## titanium [No. 194], Sb replacing Ti at the I2 fault, (0001) plane,
r2SCAN results
remark: not checked against measurements; the reference site may not be converged
segregation energy at the site closest to the fault plane (negative = bound): -0.468 eV